Simulation summary

| Crystal | Symmetry | Method | Result |
|---|---|---|---|
| SnBa2F8 | C2/m | r2SCAN+D3(BJ)-ATM | static dielectric constant 6.4 |
| Fe6BSi2 | P-62m | DFT-HSE06 | computed band gap 0.00 eV |